Within rev-vdW-DF2, a sheet of CdI2-type FeBr2 [P-3m1] (1 layer) is found to have a mean density of states in a window of roughly ±0.2 eV centred on EF of 0.953 states/eV per atom, a spin polarization P close to the Fermi level of -100 % and a max. atomic spin moment ms of 3.452 μ_B.
Within DFT-LDA, a (0 1 0)-oriented SnSi₂CGe₂ surface [Imm2] (7.7 Å film) is found to have a mean density of states in a window of roughly ±0.2 eV centred on EF of 0.401 states/eV per atom.
MoReS₄ [Pm] was studied in LDA+SOC, where its mean density of states in a window of roughly ±0.2 eV centred on EF equals 0.463 states/eV per atom.
Within GGA-PBEsol, a (0 0 1)-oriented CuAl₄ surface [Immm] (14.0 Å film) is found to have a mean density of states in a window of roughly ±0.2 eV centred on EF of 0.428 states/eV per atom.
a (0 1 0)-oriented MgIn₂Sb surface [Cm] (10.3 Å film) was studied in PBE+D3, where its mean density of states in a window of roughly ±0.2 eV centred on EF equals 0.413 states/eV per atom.
Within DFT-LDA, η2-AlCu [C2/m] is found to have a mean density of states in a window of roughly ±0.2 eV centred on EF of 0.197 states/eV per atom.
Within GGA-PBEsol, a (0 0 1)-oriented NiFe surface [Pmma] (8.6 Å film) is found to have a mean density of states in a window of roughly ±0.2 eV centred on EF of 0.775 states/eV per atom, a spin polarization P close to the Fermi level of -54.02 % and a max. atomic spin moment ms of 2.793 μ_B.
Within GGA-PBE, hcp Cu [P63/mmc] is found to have a mean density of states in a window of roughly ±0.2 eV centred on EF of 0.333 states/eV per atom and a ⟨vF⟩ of 9.628 10⁵ m/s.